formula & symmetry & case & theory & remark & result \\
\hline
zinc-blende SiGe & F-43m & +1.5% biaxial strain in the (001) plane, other dimensions held & GFN1-xTB (tight binding) & doubtful: the result may have an error that comes from the set-up or the analysis & electron band mass 0.33 m₀ \\
W$_2$Se$_3$S & - & sheet, +2% uniaxial strain along the shortest lattice vector & HSE06@PBE & - & EA 3.4 eV \\
MoReS$_2$Se$_2$ & Cm & biaxial ε$_∥$ = +2%, (100) plane & PBE+D3(BJ) & - & longest Se–X distance (X = first-shell neighbor) 2.594 Å; strain along the (100) plane normal -1.601 % \\
KYS$_2$ & R-3m & biaxial ε$_∥$ = -1.5%, (0001) plane & PBE & without LO-TO splitting & ω$_{max}$(Γ) 272 cm^-1 \\